DFT-PBE run on tetragonal Al2 Mo1 (I4/mmm) finished: near-Fermi-level density of states (DOS, window half-width ≈ 0.2 eV) = 0.953 states/eV per atom, ⟨vF⟩ = 3.023 10⁵ m/s, c11 = 101.8 GPa, c12 = 197.0 GPa, c13 = 105.5 GPa, c33 = 205.3 GPa
DFT-PBE run on tetragonal O5 V2 (I4/mmm), external pressure of 8 GPa finished: near-Fermi-level density of states (DOS, window half-width ≈ 0.2 eV) = 0.285 states/eV per atom
DFT-PBEsol run on hexagonal Ir3 La1 Si2 (P6/mmm), biaxial ε∥ = -3%, (0001) plane (remark: doubtful) finished: near-Fermi-level density of states (DOS, window half-width ≈ 0.2 eV) = 0.368 states/eV per atom
revPBE run on hexagonal Ge2 Pd6 Si1 (P-6) finished: near-Fermi-level density of states (DOS, window half-width ≈ 0.2 eV) = 0.219 states/eV per atom
LAK run on tetragonal Al2 Co1 Rh1 (P4/mmm) finished: near-Fermi-level density of states (DOS, window half-width ≈ 0.2 eV) = 0.254 states/eV per atom, ⟨vF⟩ = 5.269 10⁵ m/s, spin polarization near the Fermi level = 43.18 %, largest local magnetic moment (spin contribution) = 0.760 Bohr magnetons
DFT-PBE run on tetragonal Al2 Ni2 Pt1 Ru1 (P4mm) finished: near-Fermi-level density of states (DOS, window half-width ≈ 0.2 eV) = 0.909 states/eV per atom, direction-averaged ωp = 4.001 eV, in-plane Drude plasma frequency = 4.135 eV, ħω_p,c = 3.720 eV, product of resistivity and electron mean free path, averaged over directions = 11.00 10⁻¹⁶ Ω m², bulk resistivity × MFP, basal plane = 9.872 10⁻¹⁶ Ω m²
DFT-PBEsol run on cubic N4 Ti1 Zr3 (Pm-3m) finished: near-Fermi-level density of states (DOS, window half-width ≈ 0.2 eV) = 0.386 states/eV per atom, G_VRH = 164.1 GPa, VRH-averaged elastic modulus E = 410.1 GPa, c11 = 579.8 GPa, c12 = 118.8 GPa, c44 = 130.4 GPa
DFT-PBE run on Ta4OsFe2Ir (R-3m), -2.4% uniaxial strain along [0001] finished: near-Fermi-level density of states (DOS, window half-width ≈ 0.2 eV) = 0.825 states/eV per atom, spin polarization near the Fermi level = 28.17 %, largest local magnetic moment (spin contribution) = 1.781 Bohr magnetons, strain energy = 6.739 meV/atom, tension-positive uniaxial stress = -6.016 GPa
DFT-r2SCAN run on O2 Rh1, 2D form finished: near-Fermi-level density of states (DOS, window half-width ≈ 0.2 eV) = 0.938 states/eV per atom
TPSS run on hexagonal C1 O1 Zr2 (P63/mmc) finished: near-Fermi-level density of states (DOS, window half-width ≈ 0.2 eV) = 0.254 states/eV per atom
DFT-r2SCAN run on rhombohedral Co1 Fe1 (R-3m) finished: near-Fermi-level density of states (DOS, window half-width ≈ 0.2 eV) = 0.760 states/eV per atom, ⟨vF⟩ = 3.533 10⁵ m/s, spin polarization near the Fermi level = -67.91 %, largest local magnetic moment (spin contribution) = 2.769 Bohr magnetons; vs experiment: Fe0.5Co0.5 (alloy): ordered moment = 2.9 μB (for Fe, neutron diffraction)
rev-vdW-DF2 run on monoclinic Ge2 Mo1 Si4 W2 (Cm), -4.5% strain applied along the [010] axis finished: near-Fermi-level density of states (DOS, window half-width ≈ 0.2 eV) = 0.212 states/eV per atom